Computed values

DFT-r2SCAN run on Sr5Bi3O12 (space group P-1) finished: bare plasma frequency ω_pl = 1.20 eV, r.m.s. Fermi speed = 2.43 ×10⁵ m/s, ρλ = 85.6 ×10⁻¹⁶ Ω m², minimum plasma energy ħω_p = 0.32 eV, highest plasma frequency ω_p in any direction = 1.79 eV, best-axis ρλ = 38.3 ×10⁻¹⁶ Ω m²